First-principles data

Calculations on n-type carriers in Heusler YPd2Sb with HSE06 + SOC yield a Seebeck coefficient S at T = 300 K and doping concentration 1e+18 cm⁻³ of -7 μV K⁻¹, a Seebeck coefficient S at T = 300 K and doping concentration 1e+19 cm⁻³ of -7 μV K⁻¹, a Seebeck coefficient S at T = 300 K and doping concentration 1e+20 cm⁻³ of -7 μV K⁻¹ and a Seebeck coefficient S at T = 300 K and doping concentration 1e+21 cm⁻³ of -7 μV K⁻¹.

With r2SCAN+U, we obtain for FeP2O7 in P21/m an average phonon wavenumber of 468 cm-1, a Debye temp. (from avg. phonon frequency) of 898 K, a largest phonon DOS gap of 199 cm-1, a vibrational zero-point energy of 87.0 meV per atom and a c_V(298 K) of 0.731 J g⁻¹ K⁻¹.

Calculations on Cu2ZnGeTe2S2 in C2 with HSE06 + SOC yield a S (undoped, τ ∝ 1/DOS, 600 K) of -658 μV K⁻¹ and a S (undoped, τ ∝ 1/DOS, 900 K) of -456 μV K⁻¹.

With HSE06 + SOC, we obtain for electrons in Ag2CuAsS4 in I-4 a Seebeck coefficient S at T = 300 K and doping concentration 1e+18 cm⁻³ of -281 μV K⁻¹, a Seebeck coefficient S at T = 300 K and doping concentration 1e+19 cm⁻³ of -114 μV K⁻¹, a Seebeck coefficient S at T = 300 K and doping concentration 1e+20 cm⁻³ of -62 μV K⁻¹ and a Seebeck coefficient S at T = 300 K and doping concentration 1e+21 cm⁻³ of -38 μV K⁻¹.

With r2SCAN+rVV10, we obtain for C24H20BRb in I-42m (remark: without LO-TO splitting) a maximum zone-center phonon frequency (no LO-TO splitting) of 3168 cm-1.

Calculations on holes in SrYAuTe3 in P21/m with r2SCAN + SOC (remark: The undoped crystal's own electrons and holes change the coefficient by 10 μV/K or more up to 10¹⁸ per cm³ at 600 K and up to 10¹⁹ at 900 K, and the second set's often at heavier doping and lower temperature too. Those values hang on the gap, and on giving electrons and holes the same relaxation time. r2SCAN usually makes a gap too narrow. HSE06 gives these bands a gap of 0.79 eV) yield a Seebeck coefficient S at T = 300 K and doping concentration 1e+18 cm⁻³ of 400 μV K⁻¹, a Seebeck coefficient S at T = 300 K and doping concentration 1e+19 cm⁻³ of 213 μV K⁻¹, a Seebeck coefficient S at T = 300 K and doping concentration 1e+20 cm⁻³ of 80 μV K⁻¹ and a Seebeck coefficient S at T = 300 K and doping concentration 1e+21 cm⁻³ of 14 μV K⁻¹.

Calculations on MgNi2H3 in Cmce with r2SCAN yield a calculated energy band gap of 0.00 eV.

Calculations on half-Heusler ErAuPb with r2SCAN yield a mean on-site interatomic force constant (IFC) for Er of 109 N/m, a mean on-site interatomic force constant (IFC) for Au of 112 N/m and a mean on-site interatomic force constant (IFC) for Pb of 113 N/m.

With r2SCAN, we obtain for Y2Cu2O2TeSe in P4mm (remark: signs depend on the cell's orientation) a piezo constant e15 of 0.15 C/m2, a piezo constant e31 of 0.04 C/m2 and a piezo constant e33 of 0.21 C/m2.

Calculations on Cu2Al2TeSe3 in C2 with r2SCAN yield a largest longitudinal piezoelectric stress constant of 0.03 C/m2, a maximum d_33 over all directions of 0.4 pC/N, a maximum shear piezoelectric response d_shear of 0.9 pC/N, an absolute value of the hydrostatic piezoelectric modulus d_h of 0.1 pC/N, a highest longitudinal piezoelectric coefficient g of 5.2 mV m/N and a largest squared electromechanical coupling coefficient for thickness vibration of 0.0 %.

Calculations on Zr2CuSb3 in P-4m2 with PBEsol + SOC yield an intraband plasma frequency Ω_p of 3.4 eV, an rms Fermi velocity of 0.40 ×10⁶ m/s, a total DOS at the Fermi level (both spins) of 0.59 per eV per atom, a λ_ep of 0.43, a λ_tr of 0.47 and an energy below which phonons contribute 50% of the transport coupling constant λ_tr of 13 meV.

Calculations on electrons in CdZnS2 in Pmc21 with r2SCAN + SOC yield a Seebeck coefficient S at T = 900 K and doping concentration 1e+18 cm⁻³ of -421 μV K⁻¹, a Seebeck coefficient S at T = 900 K and doping concentration 1e+19 cm⁻³ of -230 μV K⁻¹ and a Seebeck coefficient S at T = 900 K and doping concentration 1e+20 cm⁻³ of -83 μV K⁻¹.

With r2SCAN+U and HSE06, we obtain for CsMnP4O12 in P21 (remark: signs depend on the cell's orientation) a piezo constant e34 of -0.12 C/m2 and a piezo constant e36 of -0.12 C/m2.

Calculations on Na3VOS3 in Cmc21 with r2SCAN (remark: without LO-TO splitting) yield a maximum zone-center phonon frequency (no LO-TO splitting) of 894 cm-1.

Calculations on Mo2C in P-31m with r2SCAN yield a phonon cutoff energy of 85 meV.

With r2SCAN + SOC, we obtain for SiTe in Cmc21 (remark: The undoped crystal's own electrons and holes change the coefficient by 10 μV/K or more up to 10¹⁸ per cm³ at 600 K and up to 10¹⁹ at 900 K, and the second set's often at heavier doping and lower temperature too. Those values, of which some even have their sign reversed, hang on the gap, and on giving electrons and holes the same relaxation time. r2SCAN usually makes a gap too narrow. HSE06 gives these bands a gap of 0.91 eV) an intrinsic S_aa(300 K) of -784 μV K⁻¹, an intrinsic S_aa(600 K) of -406 μV K⁻¹, an intrinsic S_aa(900 K) of -282 μV K⁻¹, an intrinsic b-axis thermopower at 300 K of -487 μV K⁻¹, an intrinsic b-axis thermopower at 600 K of -246 μV K⁻¹ and an intrinsic b-axis thermopower at 900 K of -152 μV K⁻¹.

With r2SCAN+U, we obtain for RbFe(SO4)2 in P-3 a root-mean-square displacement of rubidium along the c axis at 298 K of 0.165 Å, an rms vibrational amplitude of rubidium in a direction perpendicular to c at 298 K of 0.134 Å, a root-mean-square displacement of iron along the c axis at 298 K of 0.103 Å, an rms vibrational amplitude of iron in a direction perpendicular to c at 298 K of 0.081 Å, a root-mean-square displacement of sulfur along the c axis at 298 K of 0.098 Å and an rms vibrational amplitude of sulfur in a direction perpendicular to c at 298 K of 0.081 Å.

With r2SCAN + SOC, we obtain for BiAs3S6 in P21/m (remark: The undoped crystal's own electrons and holes change the coefficient by 10 μV/K or more up to 10¹⁹ per cm³ at 900 K, and the second set's often at heavier doping and lower temperature too. Those values hang on the gap, and on giving electrons and holes the same relaxation time. r2SCAN usually makes a gap too narrow. HSE06 gives these bands a gap of 1.26 eV) an undoped electrical conductivity over relaxation time at 600 K of 0.0017 ×10¹⁸ per Ω m s and an undoped electrical conductivity over relaxation time at 900 K of 0.046 ×10¹⁸ per Ω m s.

With r2SCAN+U, we obtain for Ba3Mn2V4O14F2 in C2/m a u_rms(V) along a at 298 K of 0.086 Å, a V rms displacement from equilibrium along b, ⟨u_b²⟩^(1/2), at 298 K of 0.083 Å, a root-mean-square displacement of vanadium along the c axis at 298 K of 0.084 Å, a u_rms(O) along a at 298 K of 0.111 Å, an O rms displacement from equilibrium along b, ⟨u_b²⟩^(1/2), at 298 K of 0.115 Å and a root-mean-square displacement of oxygen along the c axis at 298 K of 0.106 Å.

Calculations on Ag2Al2TeSe3 in C2 with r2SCAN+rVV10 and r2SCAN yield an elastic stiffness C11 of 75.6 GPa, an elastic stiffness C12 of 48.7 GPa, an elastic stiffness C13 of 45.5 GPa, an elastic stiffness C22 of 73.5 GPa, an elastic stiffness C23 of 51.7 GPa and an elastic stiffness C33 of 82.1 GPa.

With r2SCAN, we obtain for LiNdP4O12 in C2/c (at 300 K) a frequency below which phonons contribute 50% of κ_L of 52 cm-1 and a frequency below which phonons contribute 90% of κ_L of 148 cm-1.

Calculations on CaAl4 in I4/mmm with r2SCAN yield a ρ (I ∥ a) at 300 K of 18 micro-ohm cm and a ρ_c(300 K) of 49 micro-ohm cm.

With r2SCAN, we obtain for Cd4Te3Se in P-43m an electron-phonon contribution to the band gap temperature coefficient at 300 K (fixed lattice) of -0.26 meV/K, a zero-point vibrational correction to the bandgap without lattice expansion of -37 meV and a phonon-induced band gap shift at 300 K (fixed lattice, including zero-point motion) of -98 meV.

Calculations on Ba2GaSbO6 in Fm-3m with r2SCAN yield a d_NN(Sb–O) of 2.00 Å, a d_NN(Ga–O) of 2.03 Å and a d_NN(Ba–O) of 2.85 Å.

Calculations on Sr3B2N4 in Pm-3m with r2SCAN yield an average volume per atom of 16.5 Å³/atom.

Calculations on HoIn3 in Pm-3m with r2SCAN yield a centroid of the Ho-projected phonon DOS of 95 cm-1 and a centroid of the In-projected phonon DOS of 95 cm-1.

With r2SCAN+U, we obtain for 21R-Ba7Ca2Mn5O20 an average volume per atom of 14.8 Å³/atom.

With HSE06 + SOC, we obtain for holes in InAl3Te4 in P63mc a Seebeck coefficient S at T = 900 K and doping concentration 1e+18 cm⁻³ of 533 μV K⁻¹, a Seebeck coefficient S at T = 900 K and doping concentration 1e+19 cm⁻³ of 337 μV K⁻¹, a Seebeck coefficient S at T = 900 K and doping concentration 1e+20 cm⁻³ of 155 μV K⁻¹ and a Seebeck coefficient S at T = 900 K and doping concentration 1e+21 cm⁻³ of 42 μV K⁻¹.

With r2SCAN, we obtain for Rh3Te8 in R-3 a phonon cutoff energy of 25 meV.

With r2SCAN, we obtain for La6MnSn2S14 in P3 a c_V(298 K) of 0.338 J g⁻¹ K⁻¹.

With r2SCAN+rVV10, we obtain for Ag2CdSiTe3Se in Cm a phonon free energy F_ph(50 K) of 22 meV per atom, a phonon free energy F_ph(100 K) of 14 meV per atom, a phonon free energy F_ph(200 K) of -16 meV per atom, a phonon free energy F_ph(298 K) of -56 meV per atom, a phonon free energy F_ph(600 K) of -225 meV per atom and a phonon free energy F_ph(1000 K) of -508 meV per atom.

With r2SCAN, we obtain for HfSnO4 in Cmmm a centroid of the Hf-projected phonon DOS of 159 cm-1, a centroid of the Sn-projected phonon DOS of 214 cm-1 and a centroid of the O-projected phonon DOS of 456 cm-1.